rev-vdW-DF2 predicts that the band of the bend of H bonded to two Si (one mode per cell) at the reacting site after the step SiH2Cl* → SiH* + HCl(g) (at two bonded surface atoms (Ge-SiH2Cl and Ge-H)) on H-terminated Si(110) (apart from the reaction site) (A_cell = 1.3 nm²) (remark: not checked against measurements; the product may have lower forms) has a per-cell infrared absorption intensity for light polarized normal to the surface of 2.0 km/mol. DFT-PBEsol gives the band of the Si-N stretch of NH bonded to Hf and Si (mixed with the motion of the slab's own bonds; one mode per cell) at the reacting site after the step N-H* + HfCl4 → N-HfCl3* + HCl on α-cristobalite SiO2(101) with 4.9 NH2 per nm² (1.6 nm² cell) (remark: not checked against measurements; one of several forms of this termination; the product may have lower forms; rough, from few k-points) an infrared intensity per cell, sum of the two in-plane polarizations of 220 km/mol.